Calculated properties

CHF3(ads) on clean Co(0001), coverage 1.19 per nm², intact by r2SCAN+rVV10 → minimum nonbonded F(ads)···Co(surf) distance 3.05 Å, largest change in d(C–F) from the free to the adsorbed molecule 0.006 Å, largest change in d(C–H) from the free to the adsorbed molecule 0.002 Å